Calculated properties

orthorhombic Zn₃Si [Cmmm]; LDA; formation energy per atom 0.2 eV atom⁻¹
tetragonal Pb₇SnTe₈ [P4/mmm]; r²SCAN; formation energy per atom -0.5 eV atom⁻¹
hexagonal Mg₆PtGa₂ [P-62m]; GGA-PBEsol; formation energy per atom -0.3 eV atom⁻¹
AgBiO2 [C2/m]; HSE06 (remark: doubtful: it includes the strain energy of another functional's geometry); formation energy per atom -0.7 eV atom⁻¹
tetragonal LaMgAsO [P4/nmm]; SevenNet-0 (machine-learned potential); formation energy per atom -2.0 eV atom⁻¹
orthorhombic CuC₄N₃ [Ima2]; LDA (remark: doubtful: it includes the strain energy of another functional's geometry); formation energy per atom 0.4 eV atom⁻¹
orthorhombic AgAl₇ [Fmmm]; HSE06 (remark: doubtful: it includes the strain energy of another functional's geometry); formation energy per atom 0.0 eV atom⁻¹
monoclinic K₂ThSnSe₃S [Pm]; r2SCAN+D3(BJ)-ATM (remark: doubtful: it includes the strain energy of another functional's geometry); formation energy per atom -1.5 eV atom⁻¹
trigonal NiCo₂Sn₂ [P3m1]; HSE06; formation energy per atom 0.3 eV atom⁻¹
cubic LaO [I-43m]; GGA-PBEsol; formation energy per atom -2.8 eV atom⁻¹
triclinic Pb₂GeO₄ [P1]; r²SCAN (remark: doubtful: it includes the strain energy of another functional's geometry); formation energy per atom -1.3 eV atom⁻¹
Na2Zn2GeSn [P-6m2]; HSE06; formation energy per atom -0.1 eV atom⁻¹
monoclinic ordered InP₀.₅Sb₀.₅ [C2/m]; BEEF-vdW; formation energy per atom 0.0 eV atom⁻¹
Pb2Zn2Se3Te [R3m]; LDA; formation energy per atom -0.4 eV atom⁻¹
cubic NbCoSi [F-43m]; HSE06; formation energy per atom -0.5 eV atom⁻¹
hexagonal BaIn₂P₂ [P6₃/mmc]; r2SCAN+SOC (remark: doubtful: it includes the strain energy of another functional's geometry); formation energy per atom -0.8 eV atom⁻¹
trigonal BaCaZn₂Al₂ [P-3m1]; GGA-PBEsol; formation energy per atom -0.3 eV atom⁻¹
trigonal Cd₃Hg₃Se₅Te [P3m1]; N12; formation energy per atom -0.3 eV atom⁻¹
tetragonal Ti₃Ru₂Au [P4/mmm]; GGA-PBEsol; formation energy per atom -0.6 eV atom⁻¹
Pt3S4O2 [R3]; LDA (remark: doubtful: it includes the strain energy of another functional's geometry); formation energy per atom -0.6 eV atom⁻¹
Cd3Hg2SeTe4 [R3m]; r2SCAN+SOC (remark: doubtful: it includes the strain energy of another functional's geometry); formation energy per atom -0.4 eV atom⁻¹
monoclinic Sc₂InTe₂S₂ [C2/m]; PET-OMat-S (machine-learned potential); formation energy per atom -1.2 eV atom⁻¹
triclinic Cu₄Zn₂Sn₂Se₇S [P1]; PBEsol+D3(BJ) (remark: doubtful: it includes the strain energy of another functional's geometry); formation energy per atom -0.3 eV atom⁻¹
TiMo2AlC2 [P63/mmc]; r²SCAN; formation energy per atom -0.6 eV atom⁻¹